DFT results

Sr2Mg5Si3 (P4mm), neutral H interstitial, 30-atom cell, from the pure elements
functional: r2SCAN+D3(BJ)-ATM
remark: doubtful: it includes the strain energy of another functional's geometry
E_form: -0.35 eV

As2BaPt2 (No. 139), neutral vacant Pt site (VPt) (4-fold site), 30-atom cell, from the pure elements
functional: HSE
remark: doubtful: it includes the strain energy of another functional's geometry
E_form: 0.13 eV

ScCuB (Cmcm), neutral Sc vacancy, 30-atom cell, from the pure elements
functional: GGA-PBEsol
E_form: 4.42 eV

GaPd2Sr (No. 194), neutral vacant Sr site (VSr), 32-atom cell, from the pure elements
functional: HSE
remark: doubtful: it includes the strain energy of another functional's geometry
E_form: 3.10 eV

SrAuP (I-4m2), neutral P-on-Au antisite, 30-atom cell, from the pure elements
functional: MACE-MPA-0 (machine-learned potential)
E_form: 0.23 eV

Al2O6W (No. 162), neutral vacant Al site (VAl), 27-atom cell, from the pure elements
functional: LDA
remark: doubtful: it includes the strain energy of another functional's geometry
E_form: 12.50 eV

AlC2Ta2Zr3 (No. 156), neutral vacant Ta site (VTa) (site 1 of 2), 32-atom cell, from the pure elements
functional: rev-vdW-DF2
remark: doubtful: it includes the strain energy of another functional's geometry
E_form: 3.53 eV

Al5Mn2Sc (No. 139), neutral vacant Sc site (VSc), 32-atom cell, from the pure elements
functional: HSE
remark: doubtful: it includes the strain energy of another functional's geometry
E_form: 2.56 eV

Al4MoNbNi2 (No. 115), neutral vacant Mo site (VMo), 32-atom cell, from the pure elements
functional: HSE
remark: doubtful: it includes the strain energy of another functional's geometry
E_form: 0.51 eV

MgNi8Y3 (No. 8), neutral vacant Y site (VY) (next to 3 Mg, 12 Ni and 1 Y), 36-atom cell, from the pure elements
functional: PET-OMat-S (machine-learned potential)
E_form: 2.17 eV

Y2TeS (P63/mmc), neutral Te interstitial, 32-atom cell, from the pure elements
functional: TM
remark: doubtful: it includes the strain energy of another functional's geometry
E_form: 3.21 eV

C15 HfMo2, neutral H at an interstitial site (H_i), 24-atom cell, Hf-rich
functional: HSE
remark: doubtful: it includes the strain energy of another functional's geometry
E_form: -0.33 eV

ordered W0.25Mo0.75Se2 (No. 44), neutral vacant Se site (VSe) (site 3 of 4), 24-atom cell, from the pure elements
functional: BEEF-vdW
remark: doubtful: it includes the strain energy of another functional's geometry
E_form: 2.67 eV

Y3Cu9Al2 (C2/m), neutral Cu vacancy (6-fold site), 28-atom cell, from the pure elements
functional: GGA-PBEsol
E_form: 0.94 eV

RbSTl (No. 160), neutral Tl-on-Rb antisite defect (TlRb), 36-atom cell, from the pure elements
functional: r²SCAN
E_form: 1.23 eV

L10 IrTa, neutral Ta-on-Ir antisite defect (TaIr), 32-atom cell, Ta-rich
functional: r²SCAN
E_form: 0.45 eV

IrNi3Y2 (No. 166), neutral Ni-on-Y antisite defect (NiY), 24-atom cell, from the pure elements
functional: GGA-PBEsol
E_form: 1.54 eV

InMgRh2 (No. 123), neutral vacant In site (VIn), 32-atom cell, from the pure elements
functional: r2SCAN+SOC
remark: doubtful: it includes the strain energy of another functional's geometry
E_form: 4.13 eV

Ga2Mg3PtY3 (No. 157), neutral vacant Y site (VY), 27-atom cell, from the pure elements
functional: PET-OMat-S (machine-learned potential)
E_form: 2.96 eV

Au2NbZn3 (No. 123), neutral vacant Nb site (VNb), 24-atom cell, from the pure elements
functional: r2SCAN-L
remark: doubtful: it includes the strain energy of another functional's geometry
E_form: 1.59 eV

C2CuGaHf4 (No. 187), neutral vacant Hf site (VHf) (site 1 of 2), 32-atom cell, from the pure elements
functional: HSE
remark: doubtful: it includes the strain energy of another functional's geometry
E_form: 5.64 eV

Ca3Pd2 (No. 148), neutral Pd-on-Ca antisite defect (PdCa) (14-fold site), 30-atom cell, Ca-rich
functional: r²SCAN
E_form: 1.90 eV

Mo2S8TaV (No. 44), neutral Ta-on-Mo antisite defect (Ta_Mo), 24-atom cell, from the pure elements
functional: r2SCAN+D3(BJ)
E_form: -0.65 eV

Ga4Al3Sb7 (P1), neutral Al vacancy (site 1 of 2), 28-atom cell, from the pure elements
functional: LDA
remark: doubtful: it includes the strain energy of another functional's geometry
E_form: 2.47 eV

ordered Cd0.125Hg0.125Zn0.75Se (No. 111), neutral Cd self-interstitial (Cd_i), 32-atom cell, from the pure elements
functional: r²SCAN
E_form: 2.21 eV

Sr2NiTaO6 (I4/m), neutral Ni vacancy, 40-atom cell, from the pure elements
functional: HSE
remark: doubtful: it includes the strain energy of another functional's geometry
E_form: 8.32 eV

La2PTe (No. 160), neutral vacant P site (VP), 28-atom cell, from the pure elements
functional: GGA-PBEsol
E_form: 4.01 eV

SbSc5Te5 (No. 2), neutral vacant Te site (VTe) (site 2 of 3), 33-atom cell, from the pure elements
functional: LDA
remark: doubtful: it includes the strain energy of another functional's geometry
E_form: 3.93 eV

NbCuSe2 (P63mc), neutral H interstitial, 32-atom cell, from the pure elements
functional: HSE
remark: doubtful: it includes the strain energy of another functional's geometry
E_form: 0.98 eV

ordered Mg0.5Hg0.5SnTe2 (No. 10), neutral Li at an interstitial site (Li_i), 32-atom cell, from the pure elements
functional: SCAN
remark: doubtful: it includes the strain energy of another functional's geometry
E_form: -0.98 eV

Nb2PtGa3 (P63/mmc), neutral Nb vacancy, 36-atom cell, from the pure elements
functional: LDA
remark: doubtful: it includes the strain energy of another functional's geometry
E_form: 2.91 eV

AgBa2Zn3 (No. 69), neutral Zn self-interstitial (Zn_i), 24-atom cell, from the pure elements
functional: WC
remark: doubtful: it includes the strain energy of another functional's geometry
E_form: 1.23 eV